Calculated properties

| formula | space group | method | result |
|---|---|---|---|
| monoclinic Tl$_2$MoO$_2$S$_2$ | C2/c | HSE12s | lowest optical-branch frequency at the BZ center (negative for an imaginary mode) 21.39 cm⁻¹ |
| rhombohedral BaPdHgGa | R3m | PET-MAD-S 1.6 (machine-learned potential) | lowest optical-branch frequency at the BZ center (negative for an imaginary mode) 75.38 cm⁻¹ |
| tetragonal ScTaO$_4$ | I$\bar{4}$m2 | DFT-PBEsol | lowest optical-branch frequency at the BZ center (negative for an imaginary mode) 104.8 cm⁻¹; average ε$_∞$ 4.757; direction-averaged lattice contribution to the thermal conductivity at room temperature 11.84 W m-1 K-1; lattice thermal conductivity perpendicular to the c axis at room temperature 15.55 W m-1 K-1; κ$_L$ along the c axis at room temperature 4.424 W m-1 K-1; average κ$_L$ at room temperature (isotopically pure) 11.84 W m-1 K-1 |
| cubic TiPdPtGa | F$\bar{4}$3m | HSE12s | lowest optical-branch frequency at the BZ center (negative for an imaginary mode) 44.47 cm⁻¹ |